Calculated properties

Calculations on an O atom (bonded to 1 In, 1 Ga and 1 Zn; 3.46 Å from the defect) at an O vacancy (charge 0; the missing O was bonded to 2 In, 1 Ga and 1 Zn; nearest metals In at 1.9 Å, Zn at 2.0 Å, Ga at 2.0 Å, In at 2.1 Å and Zn at 3.3 Å) in amorphous-phase InGaZnO$_{4}$ with r²SCAN (remark: not checked against measurements; a learned potential made the glass; with the core hole its sign may differ) yield a ΔE$_{B}$(O 1s, initial state) with respect to the pristine-film O average of 0.07 eV and a ΔE$_{B}$(O 1s, initial state) with respect to the same site in the defect-free cell of -0.11 eV. With r²SCAN, we obtain for an O atom (bonded to 3 In; 3.84 Å from the defect) at interstitial H (charge -1; as H on metal; nearest metals Zn at 1.7 Å, In at 1.8 Å, Zn at 2.5 Å, In at 2.8 Å and Zn at 3.3 Å) in amorphous In-Zn-O with In:Zn = 1:1 (remark: not checked against measurements; a learned potential made the glass; usually not the lowest form at this charge; without the cell's charged background, about 0.2 eV higher per unit of positive charge; with the core hole its sign may differ) a ΔE$_{B}$(O 1s, initial state) with respect to the pristine-film O average of -0.44 eV and a ΔE$_{B}$(O 1s, initial state) with respect to the same site in the defect-free cell of -0.40 eV. Calculations on an O atom (bonded to 2 In and 1 Zn; 3.00 Å from the defect) at an O vacancy (charge +2; the missing O was bonded to 1 In, 1 Ga and 1 Zn; nearest metals Zn at 2.3 Å, Ga at 2.7 Å, In at 3.0 Å, In at 3.1 Å and Ga at 3.4 Å) in a-In–Ga–Zn–O with cation ratio In:Ga:Zn = 2:1:2 with r²SCAN (remark: not checked against measurements; a learned potential made the glass; without the cell's charged background, about 0.2 eV higher per unit of positive charge; with the core hole its sign may differ) yield a ΔE$_{B}$(O 1s, initial state) with respect to the pristine-film O average of -0.21 eV and a ΔE$_{B}$(O 1s, initial state) with respect to the same site in the defect-free cell of 0.21 eV. With r²SCAN, we obtain for an O atom (bonded to 3 In and 1 Ga; 2.70 Å from the defect) at an O vacancy holding one H (charge -1; as H on metal; the missing O was bonded to 3 In and 1 Ga; nearest metals Ga at 1.6 Å, In at 2.3 Å, In at 2.6 Å, In at 3.0 Å and In at 3.6 Å) in amorphous In-Ga oxide (In:Ga = 3:1) (remark: not checked against measurements; a learned potential made the glass; it may ionize in a larger cell; metals trap two of the electrons, and in HSE06 such forms are almost never as stable as charge +1; without the cell's charged background, about 0.2 eV higher per unit of positive charge; with the core hole its sign may differ) a ΔE$_{B}$(O 1s, initial state) with respect to the pristine-film O average of 0.39 eV and a ΔE$_{B}$(O 1s, initial state) with respect to the same site in the defect-free cell of 0.07 eV. With r²SCAN, we obtain for an O atom (bonded to 2 In and 2 Zn; 2.77 Å from the defect) at an O vacancy holding two H (charge +2; as one H on metal and a hydroxyl; the missing O was bonded to 2 In and 2 Zn; nearest metals Zn at 1.8 Å, Zn at 2.3 Å, In at 2.5 Å, In at 2.6 Å and Zn at 2.8 Å) in amorphous In-Zn oxide (In:Zn = 1:3) (remark: not checked against measurements; a learned potential made the glass; without the cell's charged background, about 0.2 eV higher per unit of positive charge; with the core hole its sign may differ) a ΔE$_{B}$(O 1s, initial state) with respect to the pristine-film O average of -0.28 eV and a ΔE$_{B}$(O 1s, initial state) with respect to the same site in the defect-free cell of 0.32 eV. Calculations on an O atom (bonded to 3 In; 3.68 Å from the defect) at an O vacancy (charge +2; the missing O was bonded to 2 In and 1 Zn; nearest metals In at 2.2 Å, Zn at 2.4 Å, In at 2.4 Å, In at 3.1 Å and Zn at 3.2 Å) in amorphous In-Ga-Zn oxide (In:Ga:Zn = 2:1:1) with r²SCAN (remark: not checked against measurements; a learned potential made the glass; without the cell's charged background, about 0.2 eV higher per unit of positive charge; with the core hole its sign may differ) yield a ΔE$_{B}$(O 1s, initial state) with respect to the pristine-film O average of -0.53 eV and a ΔE$_{B}$(O 1s, initial state) with respect to the same site in the defect-free cell of 0.06 eV. With r²SCAN, we obtain for an O atom (bonded to 3 In and 1 Zn; 2.81 Å from the defect) at an O vacancy holding one H (charge +1; as H on metal; the missing O was bonded to 2 In and 2 Zn; nearest metals Zn at 2.0 Å, In at 2.1 Å, In at 2.4 Å, Zn at 2.6 Å and Zn at 3.1 Å) in a-In–Ga–Zn–O with cation ratio In:Ga:Zn = 3:1:1 (remark: not checked against measurements; a learned potential made the glass; without the cell's charged background, about 0.2 eV higher per unit of positive charge; with the core hole its sign may differ) a ΔE$_{B}$(O 1s, initial state) with respect to the pristine-film O average of 0.34 eV and a ΔE$_{B}$(O 1s, initial state) with respect to the same site in the defect-free cell of 0.22 eV. With r²SCAN, we obtain for an O atom (bonded to 2 In, 1 Ga and 1 Zn; 2.58 Å from the defect) at an O vacancy (charge 0; the missing O was bonded to 1 In, 1 Ga and 2 Zn; nearest metals Zn at 1.6 Å, In at 1.9 Å, Zn at 2.3 Å, Ga at 2.5 Å and Zn at 3.2 Å) in amorphous In-Ga-Zn oxide (In:Ga:Zn = 1:1:2) (remark: not checked against measurements; a learned potential made the glass; it may ionize in a larger cell; includes a lasting rearrangement of the glass; with the core hole its sign may differ) a ΔE$_{B}$(O 1s, initial state) with respect to the pristine-film O average of 0.04 eV and a ΔE$_{B}$(O 1s, initial state) with respect to the same site in the defect-free cell of 0.26 eV. With r²SCAN, we obtain for an O atom (bonded to 2 Ga and 1 Zn; 2.95 Å from the defect) at an O vacancy holding one H (charge +1; as H on metal; the missing O was bonded to 2 Ga and 2 Zn; nearest metals Zn at 1.6 Å, Zn at 1.9 Å, Ga at 3.1 Å, Zn at 3.1 Å and Ga at 3.2 Å) in amorphous Ga-Zn oxide (Ga:Zn = 1:1) (remark: not checked against measurements; a learned potential made the glass; includes a lasting rearrangement of the glass; without the cell's charged background, about 0.2 eV higher per unit of positive charge; with the core hole its sign may differ) a ΔE$_{B}$(O 1s, initial state) with respect to the pristine-film O average of 0.33 eV and a ΔE$_{B}$(O 1s, initial state) with respect to the same site in the defect-free cell of -0.05 eV. Calculations on an O atom (bonded to 1 In and 2 Ga; 2.67 Å from the defect) at interstitial H (charge -1; as H on metal; nearest metals Ga at 1.6 Å, In at 1.9 Å, Ga at 2.7 Å, In at 2.9 Å and Ga at 3.0 Å) in amorphous In-Ga-O with In:Ga = 1:1 with r²SCAN (remark: not checked against measurements; a learned potential made the glass; usually not the lowest form at this charge; without the cell's charged background, about 0.2 eV higher per unit of positive charge; with the core hole its sign may differ) yield a ΔE$_{B}$(O 1s, initial state) with respect to the pristine-film O average of 0.04 eV and a ΔE$_{B}$(O 1s, initial state) with respect to the same site in the defect-free cell of 0.02 eV. With r²SCAN, we obtain for an O atom (of a hydroxyl; neighbours Zn at 1.98 Å (which has 4 O), Zn at 2.05 Å (4 O), Zn at 2.06 Å (4 O); H at 0.989 Å; 0.99 Å from the defect) at interstitial H (charge +1; as a hydroxyl; nearest metals Zn at 2.3 Å, Zn at 2.4 Å, Zn at 2.8 Å, In at 2.9 Å and Zn at 2.9 Å) in amorphous In-Ga-Zn oxide (In:Ga:Zn = 4:2:3) (remark: not checked against measurements; a learned potential made the glass; without the cell's charged background, about 0.2 eV higher per unit of positive charge; with the core hole its sign may differ) a ΔE$_{B}$(O 1s, initial state) with respect to the pristine-film O average of 0.65 eV and a ΔE$_{B}$(O 1s, initial state) with respect to the same site in the defect-free cell of 1.03 eV. Calculations on an O atom (bonded to 4 Ga; 2.89 Å from the defect) at an O vacancy holding two H (charge 0; as two H on metals; the missing O was bonded to 3 Ga; nearest metals Ga at 1.6 Å, Ga at 1.8 Å, Ga at 2.7 Å, Ga at 2.8 Å and Ga at 3.4 Å) in amorphous-phase Ga$_{2}$O$_{3}$ with r²SCAN (remark: not checked against measurements; a learned potential made the glass; with the core hole its sign may differ) yield a ΔE$_{B}$(O 1s, initial state) with respect to the pristine-film O average of 0.92 eV and a ΔE$_{B}$(O 1s, initial state) with respect to the same site in the defect-free cell of 0.11 eV. Calculations on an O atom (bonded to 2 Ga and 1 Zn; 3.31 Å from the defect) at interstitial H (charge -1; as a hydroxyl; nearest metals Ga at 2.4 Å, Zn at 2.4 Å, Ga at 2.7 Å, Ga at 2.9 Å and Ga at 2.9 Å) in amorphous Ga-Zn-O with Ga:Zn = 2:1 with r²SCAN (remark: not checked against measurements; a learned potential made the glass; metals trap two of the electrons, and in HSE06 such forms are almost never as stable as charge +1; includes a lasting rearrangement of the glass; without the cell's charged background, about 0.2 eV higher per unit of positive charge; with the core hole its sign may differ) yield a ΔE$_{B}$(O 1s, initial state) with respect to the pristine-film O average of 0.46 eV and a ΔE$_{B}$(O 1s, initial state) with respect to the same site in the defect-free cell of 0.15 eV. With r²SCAN, we obtain for an O atom (bonded to 1 In and 3 Zn; 3.09 Å from the defect) at an O vacancy holding one H (charge +1; as H on metal; the missing O was bonded to 4 Zn; nearest metals Zn at 1.8 Å, Zn at 1.8 Å, Zn at 2.4 Å, Zn at 2.9 Å and Zn at 3.1 Å) in amorphous In-Zn-O with In:Zn = 1:5 (remark: not checked against measurements; a learned potential made the glass; without the cell's charged background, about 0.2 eV higher per unit of positive charge; with the core hole its sign may differ) a ΔE$_{B}$(O 1s, initial state) with respect to the pristine-film O average of -0.14 eV and a ΔE$_{B}$(O 1s, initial state) with respect to the same site in the defect-free cell of -0.12 eV. With r²SCAN, we obtain for an O atom (bonded to 1 Ga and 3 Zn; to 1 In, 1 Ga and 2 Zn without the defect; 3.63 Å from the defect) at interstitial H (charge -1; as H on metal; nearest metals In at 1.8 Å, In at 2.5 Å, In at 2.9 Å, In at 3.2 Å and Zn at 3.3 Å) in a-In–Ga–Zn–O with cation ratio In:Ga:Zn = 2:1:3 (remark: not checked against measurements; a learned potential made the glass; usually not the lowest form at this charge; without the cell's charged background, about 0.2 eV higher per unit of positive charge; with the core hole its sign may differ) a ΔE$_{B}$(O 1s, initial state) with respect to the pristine-film O average of 0.05 eV and a ΔE$_{B}$(O 1s, initial state) with respect to the same site in the defect-free cell of -0.07 eV. With r²SCAN, we obtain for an O atom (bonded to 2 In and 1 Ga; 3.53 Å from the defect) at interstitial H (charge +1; as a hydroxyl; nearest metals Ga at 2.7 Å, In at 2.8 Å, In at 2.8 Å, In at 2.8 Å and Zn at 2.9 Å) in a-In–Ga–Zn–O with cation ratio In:Ga:Zn = 3:1:2 (remark: not checked against measurements; a learned potential made the glass; includes a lasting rearrangement of the glass; without the cell's charged background, about 0.2 eV higher per unit of positive charge; with the core hole its sign may differ) a ΔE$_{B}$(O 1s, initial state) with respect to the pristine-film O average of -0.06 eV and a ΔE$_{B}$(O 1s, initial state) with respect to the same site in the defect-free cell of -0.14 eV. Calculations on an O atom (bonded to 1 In, 2 Ga and 1 Zn; 3.88 Å from the defect) at an O vacancy holding one H (charge -1; as H on metal; the missing O was bonded to 3 Ga; nearest metals Ga at 1.4 Å, Zn at 2.0 Å, Ga at 2.3 Å, Zn at 3.0 Å and Ga at 3.2 Å) in amorphous In-Ga-Zn oxide (In:Ga:Zn = 1:2:1) with r²SCAN (remark: not checked against measurements; a learned potential made the glass; metals trap two of the electrons, and in HSE06 such forms are almost never as stable as charge +1; without the cell's charged background, about 0.2 eV higher per unit of positive charge; with the core hole its sign may differ) yield a ΔE$_{B}$(O 1s, initial state) with respect to the pristine-film O average of 0.06 eV and a ΔE$_{B}$(O 1s, initial state) with respect to the same site in the defect-free cell of -0.06 eV. With r²SCAN, we obtain for an O atom (bonded to 4 In; 2.54 Å from the defect) at an O vacancy (charge +2; the missing O was bonded to 3 In and 1 Zn; nearest metals In at 2.1 Å, In at 2.2 Å, Zn at 2.3 Å, In at 2.7 Å and Zn at 3.2 Å) in amorphous In-Zn-O with In:Zn = 2:1 (remark: not checked against measurements; a learned potential made the glass; includes a lasting rearrangement of the glass; without the cell's charged background, about 0.2 eV higher per unit of positive charge; with the core hole its sign may differ) a ΔE$_{B}$(O 1s, initial state) with respect to the pristine-film O average of 0.30 eV and a ΔE$_{B}$(O 1s, initial state) with respect to the same site in the defect-free cell of 0.32 eV. Calculations on an O atom (bonded to 1 In, 1 Ga and 2 Zn; 3.19 Å from the defect) at an O vacancy holding one H (charge +1; as H on metal; the missing O was bonded to 1 Ga and 2 Zn; nearest metals Ga at 1.7 Å, Zn at 1.9 Å, Zn at 2.9 Å, Ga at 3.4 Å and Zn at 3.4 Å) in a-In–Ga–Zn–O with cation ratio In:Ga:Zn = 1:1:4 with r²SCAN (remark: not checked against measurements; a learned potential made the glass; without the cell's charged background, about 0.2 eV higher per unit of positive charge; with the core hole its sign may differ) yield a ΔE$_{B}$(O 1s, initial state) with respect to the pristine-film O average of -0.17 eV and a ΔE$_{B}$(O 1s, initial state) with respect to the same site in the defect-free cell of 0.15 eV. With r²SCAN, we obtain for an O atom (bonded to 1 In and 3 Zn; 3.79 Å from the defect) at an O vacancy (charge +2; the missing O was bonded to 1 In and 3 Zn; nearest metals In at 2.3 Å, Zn at 2.4 Å, Zn at 2.5 Å, Zn at 2.7 Å and Zn at 3.3 Å) in amorphous In-Zn oxide (In:Zn = 1:2) (remark: not checked against measurements; a learned potential made the glass; without the cell's charged background, about 0.2 eV higher per unit of positive charge; with the core hole its sign may differ) a ΔE$_{B}$(O 1s, initial state) with respect to the pristine-film O average of -0.06 eV and a ΔE$_{B}$(O 1s, initial state) with respect to the same site in the defect-free cell of 0.15 eV. With r²SCAN, we obtain for an O atom (bonded to 3 In; 2.91 Å from the defect) at an O vacancy (charge +2; the missing O was bonded to 4 In; nearest metals In at 2.2 Å, In at 2.4 Å, In at 2.4 Å, In at 2.7 Å and In at 4.0 Å) in amorphous-phase In$_{2}$O$_{3}$ (remark: not checked against measurements; a learned potential made the glass; without the cell's charged background, about 0.2 eV higher per unit of positive charge; with the core hole its sign may differ) a ΔE$_{B}$(O 1s, initial state) with respect to the pristine-film O average of -0.06 eV and a ΔE$_{B}$(O 1s, initial state) with respect to the same site in the defect-free cell of 0.20 eV. Calculations on an O atom (bonded to 2 In and 1 Ga; 2.82 Å from the defect) at an O vacancy holding two H (charge +2; as one H on metal and a hydroxyl; the missing O was bonded to 3 In; nearest metals In at 1.8 Å, In at 2.3 Å, In at 2.3 Å, In at 3.2 Å and In at 3.6 Å) in a-In–Ga–Zn–O with cation ratio In:Ga:Zn = 10:1:1 with r²SCAN (remark: not checked against measurements; a learned potential made the glass; without the cell's charged background, about 0.2 eV higher per unit of positive charge; with the core hole its sign may differ) yield a ΔE$_{B}$(O 1s, initial state) with respect to the pristine-film O average of -0.09 eV and a ΔE$_{B}$(O 1s, initial state) with respect to the same site in the defect-free cell of 0.12 eV. With r²SCAN, we obtain for an O atom (bonded to 3 In and 1 Zn; 3.14 Å from the defect) at an O vacancy holding one H (charge +1; as H on metal; the missing O was bonded to 4 In; nearest metals In at 2.2 Å, In at 2.3 Å, In at 2.5 Å, In at 2.7 Å and Zn at 2.9 Å) in amorphous In-Zn-O with In:Zn = 5:1 (remark: not checked against measurements; a learned potential made the glass; without the cell's charged background, about 0.2 eV higher per unit of positive charge; with the core hole its sign may differ) a ΔE$_{B}$(O 1s, initial state) with respect to the pristine-film O average of 0.03 eV and a ΔE$_{B}$(O 1s, initial state) with respect to the same site in the defect-free cell of 0.06 eV. Calculations on an O atom (bonded to 4 Zn; 2.61 Å from the defect) at an O vacancy (charge +2; the missing O was bonded to 1 In, 1 Ga and 2 Zn; nearest metals Zn at 2.0 Å, Ga at 2.1 Å, In at 2.3 Å, Zn at 2.8 Å and Zn at 3.0 Å) in a-In–Ga–Zn–O with cation ratio In:Ga:Zn = 5:1:6 with r²SCAN (remark: not checked against measurements; a learned potential made the glass; without the cell's charged background, about 0.2 eV higher per unit of positive charge; with the core hole its sign may differ) yield a ΔE$_{B}$(O 1s, initial state) with respect to the pristine-film O average of 0.61 eV and a ΔE$_{B}$(O 1s, initial state) with respect to the same site in the defect-free cell of 0.78 eV.